DFT results

Na2O (space group Pn-3m)
functional: PBEsol
theoretical energy band gap: 0.6 eV

Cs2SnBr3Cl3 (space group R-3m), 2 + 2 superlattice
functional: r2SCAN
theoretical energy band gap: 2.3 eV

Mn6Zn2CN (space group P4/mmm)
functional: HSE06
theoretical energy band gap: 0.0 eV

Ca2TeSe (space group P4/mmm), 1 + 1 superlattice
functional: PBE
theoretical energy band gap: 1.6 eV

Cr2Se2Te, atomically thin sheet
functional: HSE06
theoretical energy band gap: 0.5 eV

Bi2Te2S, atomically thin sheet, two layers, turned 180°, Te over Te
functional: r2SCAN+rVV10
theoretical energy band gap: 1.0 eV

CaBrCl (space group P2/m), 1 + 1 superlattice
functional: PBEsol
theoretical energy band gap: 4.7 eV

WS2, sheet, two layers, turned 180°, S over a hollow
functional: HSE06
theoretical energy band gap: 2.0 eV

Cu3Sn (space group P63/mmc)
functional: WC
theoretical energy band gap: 0.0 eV
measured: Cu3Sn (phase not stated): band gap = 0 eV (a metal, no gap)

Ge2SbScSe5, atomically thin sheet, two layers, parallel, Se over Sb
functional: LDA
theoretical energy band gap: 0.0 eV

MoS2, atomically thin sheet
functional: r2SCAN+rVV10
theoretical energy band gap: 1.9 eV

InAlNAs (space group Pmm2)
functional: PBE+D3(BJ)
theoretical energy band gap: 0.0 eV